According to HSE06, an interfacial Si dangling bond (C₃ back-bonds) at nitrided SiO2 on polar 4H-SiC (0.7 Å into the 4H-SiC from interface 1, the Si face, (0001), of 4H-SiC against nitrided SiO2) (remark: one site in one model; this method failed its lab check) has a trap energy ET − EV for the +1/0 transition, with EV of 4H-SiC of 1.54 eV, an EC − E(+1/0) for 4H-SiC of 1.60 eV, a (+1/0) charge transition level above the VBM of amorphous SiO2 of 4.09 eV, an EC − Et (+1/0, a-SiO2) of 3.38 eV, a trap energy ET − EV for the 0/-1 transition, with EV of 4H-SiC of 2.83 eV and an EC − E(0/-1) for 4H-SiC of 0.30 eV.